{"formula": "interstitial Cl in amorphous In-Zn-O with an In/Zn atomic ratio of 1/2", "case": "at a site where it rests at charge -1 as a chloride ion, with Cl bonded to Zn at 2.47 Å, Zn at 2.50 Å, Zn at 2.61 Å, In at 2.65 Å, Fermi level at the conduction band minimum, against ½Cl2", "xc": "r2SCAN", "remark": "a learned potential made the glass; not checked against measurements; one site in one model", "formation energy in charge state -1 [eV]": -1.10}
{"formula": "amorphous In-Ga-Zn oxide (In:Ga:Zn = 1:2:1)", "case": "O atom (bonded to 1 In, 1 Ga and 2 Zn; 3.09 Å from the defect) at interstitial H (charge -1; as H on metal; nearest metals Ga at 1.6 Å, Zn at 2.1 Å, Ga at 2.7 Å, Ga at 3.1 Å and Ga at 3.2 Å)", "xc": "HSE06 on r²SCAN geometries", "remark": "such values missed their lab check; a learned potential made the glass; usually not the lowest form at this charge; includes a lasting rearrangement of the glass", "C_Q (e²qQ/h) of ¹⁷O [MHz]": -1.92}
{"formula": "a single Mo adatom on two layers of pseudomorphic Cu on Co(0001)", "xc": "r²SCAN+rVV10", "remark": "not checked against measurements; the added element's arrangement is assumed", "hopping diffusion barrier E_hop along the lowest-barrier direction [eV]": 0.009}
{"formula": "the aqueous equilibrium [In(H2O)6]³⁺ + C2H4NO2⁻ ⇌ [In(C2H4NO2)(H2O)4]²⁺ + 2 H2O", "case": "ligand, in any protonation state: acetohydroxamate", "xc": "DLPNO-CCSD(T)/CBS//B3LYP-D4 plus ωB97M-V/SMD solvation with no outer waters", "remark": "the same calculation in ωB97M-V/SMD missed its lab check; the method's mean absolute error on like measurements is 9.5 log units", "binding constant expressed as log10 K at 25 °C": 24.8}
{"formula": "disordered RuO2 on Ru(0001) with an OH density of 3.8 nm⁻² (ruthenium native-oxide model)", "case": "reaction O-H* + HfCl4 → O-HfCl3* + HCl at a full inhibitor layer of (dimethylamino)trimethylsilane (bound by SiMe3(NMe2) + H* → SiC3H9* + C2H7N; 2.5 per nm²), 1.57 nm² periodic slab model", "xc": "r²SCAN+rVV10", "remark": "not checked against measurements; one patch of a glass that a learned potential made; other bonds change too; the inhibitors move aside, over an unknown barrier; the top may be a constrained point on the way into the layer", "transition-state energy relative to the separated reactants [eV]": 0.17, "E_TS(inhibited) − E_TS(uninhibited), each at its best site [eV]": 1.52}
{"formula": "CHC* on Si-terminated tetragonal MoSi2(112)", "case": "periodic surface cell of 1.24 square nanometres", "xc": "rev-vdW-DF2", "remark": "the surface itself rearranges", "electron work function at a surface coverage of 0.8 nm⁻² [eV]": 4.55, "mean Bader partial charge summed over each adsorbate, at 0.8 adsorbates per square nanometer [e]": -2.28, "electron work function at a surface coverage of 2.4 nm⁻² [eV]": 4.55, "mean Bader partial charge summed over each adsorbate, at 2.4 adsorbates per square nanometer [e]": -2.31, "electron work function at a surface coverage of 4.8 nm⁻² [eV]": 4.52, "mean Bader partial charge summed over each adsorbate, at 4.8 adsorbates per square nanometer [e]": -2.29}
{"formula": "the gas-phase protolysis TiI4 + CH3CH(CH3)OH → Ti(CH3CH(CH3)O)I3 + HI", "xc": "ωB97M-V//ωB97X-D3(BJ)", "remark": "this method missed its lab check on activation energies", "enthalpy of the singlet transition state relative to the separated reactants at 298 K [kJ mol⁻¹]": 10.8}
{"formula": "indium gallium oxide (amorphous, 2 In per 1 Ga)", "case": "Ga atom (bonded to 4 O; to 5 O without the defect; 2.19 Å from the defect) at an O vacancy (charge 0; the missing O was bonded to 3 In and 1 Ga; nearest metals In at 1.7 Å, In at 2.0 Å, Ga at 2.2 Å, In at 2.7 Å and Ga at 3.3 Å)", "xc": "r2SCAN", "remark": "not checked against measurements; a learned potential made the glass; includes a lasting rearrangement of the glass; with the core hole its sign may differ", "initial-state ΔBE(Ga 1s) vs. the Ga mean in the defect-free film [eV]": 0.54, "defect-induced initial-state shift in the Ga 1s binding energy of the same atom [eV]": 0.63}
{"formula": "TiN(111) having a complete layer of O at the next N positions with H on one O in three, as against amorphous SiO2 with 4.1 OH/nm²", "case": "initial uptake of bis(cyclopentadienyl)cobalt with no inhibitor, under 10 Pa of precursor", "xc": "transition-state theory on optB88-vdW//r²SCAN+rVV10 (no better than guessing on published processes)", "remark": "r2SCAN+rVV10 missed its lab check on sticking probabilities; first steps on ideal surfaces, not a film's selectivity; one patch of a glass that a learned potential made; the slab has a lower form; this approach missed its lab check on selectivity; uptake on oxidised TiN is rough", "log10(rate on oxidised TiN / rate on SiO2) at 150 °C": 2.3, "log10(rate on oxidised TiN / rate on SiO2) at 250 °C": 0.9, "log10(rate on oxidised TiN / rate on SiO2) at 350 °C": 0.0}
{"formula": "cubic SiC (3C, F-43m) with 3.12% of the carbon atoms replaced by antimony (1.5×10²¹ cm⁻³)", "case": "non-SOC calculation, ordered array of neutral impurities, host at its undoped r2SCAN lattice constants", "xc": "HSE06 on r²SCAN geometries", "remark": "not checked against measurements", "dopant-induced VB edge shift (host-core reference) [eV]": 0.434, "unfolded weight at the valence band edge E_v [%]": 52, "projection of the VBM state onto Sb [%]": 28, "ΔE_CBM (doped minus undoped, host cores aligned) [eV]": -0.155, "retained spectral weight at the conduction band minimum (CBM) [%]": 97, "proportion of the CBM wavefunction residing on Sb [%]": 4.6}
{"formula": "the reaction Al(CH3)2Cl* + RuCl4* → Al(CH3)2Cl2* + RuCl3* on Al-terminated RuAl(100)", "xc": "optB88-vdW//rev-vdW-DF2", "remark": "the same calculation in rev-vdW-DF2 missed its lab check; close to its periodic image, so may depend on the cell's size; further bonds break past the saddle", "E_TS − E_IS, with the reactants adsorbed separately as the initial state [eV]": 0.71}
{"formula": "Ni2Al3", "sg": "No. 164", "case": "randomly placed Ni vacancies, c = 6.0/100 per lattice site, or 15% relative to Ni sites only", "xc": "PBEsol", "RMS atomic displacement from lattice sites [Å]": 0.05, "largest principal strain against the perfect crystal at equal volume (in any cell, uncertain by up to 2 points) [%]": 0.3}